Simulation summary

According to r2SCAN, La6Rh3Ag (space group P21/m) has a V_zz at the Ag nucleus of -4.39 ×10²¹ V/m² and an Ag quadrupolar asymmetry parameter η_Q of 0.61.

At the r2SCAN+rVV10 level, Rb2Ce2PaSe6 (space group C2/m) shows a calculated bandgap energy of 0.76 eV.